tetragonal LaScAl₂O₆ (I4̄2m) by LDA (remark: doubtful: it includes the strain energy of another functional's geometry) -> formation energy -3.55 eV per atom